First-principles data

Within r2SCAN molecular dynamics, the recoil ejection of TiH from the surface of initially clean TiN(100) with 11.2 H atoms added per nm² (TiH launched outward along the surface normal with 8.857 eV, all its atoms moving at one velocity, 4 Ti-N and 1 Ti-H surface bonds, Ti 2.67 Å below the highest atom, 0.71 nm² cell at 0 K, single run) is found to have a ΔPE at 8.8 fs of 0.94 eV, a ΔPE at 19.24 fs of 2.57 eV, a ΔPE at 29.63 fs of 4.02 eV, a ΔPE at 43.13 fs of 5.52 eV, a ΔPE at 59.63 fs of 6.14 eV and a ΔPE at 80.63 fs of 7.00 eV.

Within r2SCAN molecular dynamics, the recoil ejection of InBr from the surface of reconstructed amorphous InGaZnO4 with OH, then OH replaced by Br at 6.9 per nm² (InBr launched outward along the surface normal with 8.896 eV, all its atoms moving at one velocity, 3 In-O and 2 In-Br surface bonds, In 1.83 Å below the highest atom, 1.16 nm² cell at 0 K, single run) (remark: a learned potential made the glass) is found to have a ΔPE at 20.04 fs of 1.07 eV, a ΔPE at 38.04 fs of 2.27 eV, a ΔPE at 59.04 fs of 3.37 eV, a ΔPE at 83.04 fs of 4.24 eV, a ΔPE at 116.04 fs of 5.16 eV and a ΔPE at 152.04 fs of 5.74 eV.

Within r2SCAN molecular dynamics, one impact of a neutral 75 eV Ar atom on Si(100)-(2×1), with one Br on each dimer atom (incident along the normal, aimed at a point 0.1 Å from the highest Si atom, on a line that passes 0.77 Å from Br 2.1 Å above the top and 0.10 Å from Si at the top, slab at 0 K, depths below the host's highest atom, negative above it) (remark: the total energy wasn't well conserved; one trajectory, not a mean) is found to have a ΔPE at 19.6 fs of 22.80 eV, a ΔPE at 24.7 fs of 6.57 eV, a ΔPE at 66.2 fs of 23.09 eV, a ΔPE at 154 fs of 35.17 eV, a ΔPE at 212.4 fs of 38.80 eV and a ΔPE at 293.4 fs of 33.12 eV.

The recoil ejection of H from the surface of hydroxylated m-HfO2(-111) (2.3 terminal + 2.3 bridging OH nm⁻²) (PKA: outermost H with 1 H–O bond to the surface, E_PKA = 5.892 eV, direction: outward normal, cell: 1.31 nm², temperature: 0 K, one trajectory) was studied in r2SCAN molecular dynamics, where its ΔPE at 1.69 fs equals 1.75 eV, its ΔPE at 3.93 fs equals 3.93 eV, its ΔPE at 8.69 fs equals 5.02 eV, its ΔPE at 16.61 fs equals 5.17 eV and its ΔPE at 24.5 fs equals 5.19 eV.

Within r2SCAN molecular dynamics, one impact of a neutral 25 eV Ar atom on amorphous SiO2 with 4.1 Si-CH3 per nm² (incident along the normal, on a line that passes 1.54 Å from O 3.2 Å below the top and 1.40 Å from O 5.8 Å below the top, slab at 0 K, depths below the host's highest atom, negative above it) (remark: the total energy wasn't well conserved; one trajectory, not a mean; a learned potential made the glass) is found to have a ΔPE at 36.7 fs of 1.28 eV, a ΔPE at 42.9 fs of 3.43 eV, a ΔPE at 72.2 fs of 14.65 eV, a ΔPE at 106.7 fs of 13.19 eV, a ΔPE at 243.2 fs of 6.93 eV and a ΔPE at 340.7 fs of 5.19 eV.

The recoil ejection of N from the surface of Si3N4 (amorphous, rearranged, with NH2 and NH) (11.79 eV N recoil perpendicular to and away from the surface, site 2.80 Å below the outermost atom, 3 N–Si surface bonds, cell area 1.16 nm², 0 K, one run) was studied in r2SCAN molecular dynamics (remark: a learned potential made the glass), where its ΔPE at 74.35 fs equals 9.89 eV.